Simulation summary

bare (111)-oriented copper surface, ordered monolayer of the thiol C11H22S (R-SH → RS* + ½ H2, R = undec-10-enyl), 5.21 molecules per nm², 2 per cell
functional: BEEF-vdW on rev-vdW-DF2 geometries
remark: not checked against measurements; without the metal adatoms that real thiolates bind
reaction energy per molecule relative to the uncoated surface and gas-phase molecules (negative = favorable): -1.21 eV